{"formula": "AlInN4Sc2", "sg": "Pmm2", "xc": "DFT (LDA)", "remark": "doubtful: the cell and its end members may not have kept one structure", "mixing enthalpy with respect to Pmmn ScInN2 and Pmmn ScAlN2 [meV atom⁻¹]": 63.52}